Simulation summary

Calculations on rhombohedral In7PAs2Sb4 (R3m) with DFT (r2SCAN) yield a density of 5.476 g/cm^3, a mean nearest-neighbor separation of 2.702 Å, an a-axis lattice constant of 4.483 Å, a unit-cell edge length c of 76.92 Å and an average nearest-neighbor distance at the 4-coordinate In site of 2.748 Å.
Calculations on orthorhombic gold(I) iodide (Cmcm) with HSE06+D3 yield a density of 7.368 g/cm^3, a mean nearest-neighbor separation of 2.591 Å, an a-axis lattice constant of 7.190 Å, a cell parameter along the b axis of 6.859 Å, a unit-cell edge length c of 5.920 Å and a d_avg (Au site to first-shell neighbours) of 2.591 Å. As measured, AuI (P42/ncm) has a density of 8.25 g/cm³ (293 K, pycnometry).
Calculations on monoclinic ScSbSTe2 (Cm) with DFT (PBEsol) yield a density of 5.244 g/cm^3, a mean nearest-neighbor separation of 2.710 Å, an a-axis lattice constant of 18.45 Å, a cell parameter along the b axis of 3.931 Å, a unit-cell edge length c of 7.940 Å and an angle between the a and c axes of the conventional cell of 93.20 degrees.
With hybrid DFT (HSE06), we obtain for hexagonal YTeF (P6_3/mmc) a density of 5.325 g/cm^3, a mean nearest-neighbor separation of 2.708 Å, an a-axis lattice constant of 4.157 Å, a unit-cell edge length c of 19.63 Å and an average nearest-neighbor distance at the 4-coordinate Te site of 3.032 Å.
With DFT (r2SCAN), we obtain for rhombohedral Mn2CrSiS6 (R3) a density of 3.607 g/cm^3, a mean nearest-neighbor separation of 2.365 Å, an a-axis lattice constant of 6.095 Å, a unit-cell edge length c of 16.41 Å and an average nearest-neighbor distance at the 6-coordinate Si site of 2.341 Å.
With DFT (r2SCAN), we obtain for Cr3Si-type Nb3Si (uniaxial [001] strain of +0.8%) a density of 7.682 g/cm^3, a mean nearest-neighbor separation of 2.611 Å, a shortest Si–neighbor distance in the first coordination shell of 2.847 Å, a d_max from Si to its first coordination shell of 2.859 Å and an average transverse strain of -0.261 %. When unstrained Nb3Si (Ni3P type) is measured, the density is 7.3 g/cm³.
With DFT (PBEsol), we obtain for trigonal Co7Al2 (P-3m1) a density of 7.879 g/cm^3, a mean nearest-neighbor separation of 2.407 Å, an a-axis lattice constant of 3.948 Å, a unit-cell edge length c of 7.285 Å and a d_avg (Co site to first-shell neighbours) of 2.490 Å.
Calculations on orthorhombic Bi5As4Se (Immm) with DFT (r2SCAN) yield a density of 8.657 g/cm^3, a mean nearest-neighbor separation of 2.938 Å, an a-axis lattice constant of 4.137 Å, a cell parameter along the b axis of 6.004 Å, a unit-cell edge length c of 21.98 Å and an average nearest-neighbor distance at the 6-coordinate Se site of 3.097 Å.
Calculations on rhombohedral CaAsS3 (R-3) with r²SCAN+D3(BJ) yield a density of 2.838 g/cm^3, a mean nearest-neighbor separation of 2.296 Å, an a-axis lattice constant of 6.595 Å, a unit-cell edge length c of 19.68 Å and an average nearest-neighbor distance at the 4-coordinate As site of 2.222 Å.
With DFT (r2SCAN), we obtain for monoclinic InAlBAs3 (Pm) (ordered Pm structure with 56% unlike-atom pairs) a density of 4.907 g/cm^3 and a mean nearest-neighbor separation of 2.267 Å.
Calculations on monoclinic ordered RuGe0.5Si0.5 (P2_1) with DFT (r2SCAN) yield a density of 9.181 g/cm^3, a mean nearest-neighbor separation of 2.412 Å, an a-axis lattice constant of 4.776 Å, a cell parameter along the b axis of 4.785 Å, a unit-cell edge length c of 4.794 Å and an angle between the a and c axes of the conventional cell of 90.99 degrees.
Calculations on rhombohedral Sc3Sn2N4 (R-3m) with DFT (r2SCAN) yield a density of 4.725 g/cm^3, a mean nearest-neighbor separation of 2.214 Å, an a-axis lattice constant of 3.459 Å, a unit-cell edge length c of 43.57 Å and an average nearest-neighbor distance at the 6-coordinate Sn site of 2.911 Å.